| crystal | case | method | remark | segregation energy from a substitutional site in bulk Ir (negative if bound) (most stable site) [eV] |
|---|---|---|---|---|
| fluorine at the Σ5 (001) twist grain boundary in face-centered cubic iridium | one segregated atom for every 0.74 nm² of boundary | PBEsol | the same calculation in r2SCAN missed its lab check | -1.52 |